CCSD(T)//ωB97X-D3(BJ) gives the reaction of Mo(NH₂)₃Cl₂ with NH₃ to form Mo(NH₂)₄Cl and HCl in the gas phase (remark: the same calculation in ωB97M-V missed its lab check on transition metals' reaction enthalpies) a ΔH_rxn at 298 K of 72.9 kJ mol⁻¹.